DFT results

- isolated Cu adatom on one W layer pseudomorphic with Ru(0001): transition-state theory on RPBE with r2SCAN+rVV10's prefactor (remark: not checked against measurements; the added element's arrangement is assumed) Γ<sub>hop</sub> per path in the easiest direction at 25 °C 5.5e+10 s⁻¹
- isolated Mn adatom on Cu(100): transition-state theory on r2SCAN+rVV10 (remark: this method missed its lab check on barriers) Γ<sub>hop</sub> per path in the easiest direction at 25 °C 340000 s⁻¹, Γ<sub>hop</sub> per path in the easiest direction at 100 °C 8.5e+06 s⁻¹, Γ<sub>hop</sub> per path in the easiest direction at 250 °C 3.4e+08 s⁻¹, Γ<sub>hop</sub> per path in the easiest direction at 400 °C 2.6e+09 s⁻¹
- a single Mo adatom on W(110) with Ir in a quarter of its top layer: transition-state theory on RPBE with r2SCAN+rVV10's prefactor (remark: not checked against measurements; the added element's arrangement is assumed) Γ<sub>hop</sub> per path in the easiest direction at 25 °C 5.8e-08 s⁻¹, Γ<sub>hop</sub> per path in the easiest direction at 100 °C 0.00054 s⁻¹, Γ<sub>hop</sub> per path in the easiest direction at 250 °C 18 s⁻¹, Γ<sub>hop</sub> per path in the easiest direction at 400 °C 5900 s⁻¹
- isolated B adatom on Mo(110): transition-state theory on PBEsol with r2SCAN+rVV10's prefactor (remark: the same calculation in r2SCAN+rVV10 missed its lab check on barriers) Γ<sub>hop</sub> per path in the easiest direction at 25 °C 4.7e-05 s⁻¹, Γ<sub>hop</sub> per path in the easiest direction at 100 °C 0.14 s⁻¹, Γ<sub>hop</sub> per path in the easiest direction at 250 °C 1200 s⁻¹, Γ<sub>hop</sub> per path in the easiest direction at 400 °C 180000 s⁻¹
- isolated Co adatom on Ta(110): transition-state theory on r2SCAN+rVV10 (remark: this method missed its lab check on barriers; functionals disagree on its spin) Γ<sub>hop</sub> per path in the easiest direction at 25 °C 25000 s⁻¹, Γ<sub>hop</sub> per path in the easiest direction at 100 °C 1e+06 s⁻¹, Γ<sub>hop</sub> per path in the easiest direction at 250 °C 6.8e+07 s⁻¹, Γ<sub>hop</sub> per path in the easiest direction at 400 °C 7e+08 s⁻¹
- isolated Mn adatom on Ir(111): transition-state theory on RPBE with r2SCAN+rVV10's prefactor (remark: the same calculation in r2SCAN+rVV10 missed its lab check on barriers) Γ<sub>hop</sub> per path in the easiest direction at 25 °C 2.5e+09 s⁻¹, Γ<sub>hop</sub> per path in the easiest direction at 100 °C 1e+10 s⁻¹, Γ<sub>hop</sub> per path in the easiest direction at 250 °C 4.8e+10 s⁻¹, Γ<sub>hop</sub> per path in the easiest direction at 400 °C 1.2e+11 s⁻¹
- single Cu adatom on the Co(0001) surface whose outermost layer is one-quarter Ge: transition-state theory on RPBE (remark: not checked against measurements; the added element's arrangement is assumed) Γ<sub>hop</sub> per path in the easiest direction at 25 °C 2.3e+07 s⁻¹, Γ<sub>hop</sub> per path in the easiest direction at 100 °C 2.1e+08 s⁻¹, Γ<sub>hop</sub> per path in the easiest direction at 250 °C 2.7e+09 s⁻¹, Γ<sub>hop</sub> per path in the easiest direction at 400 °C 1.1e+10 s⁻¹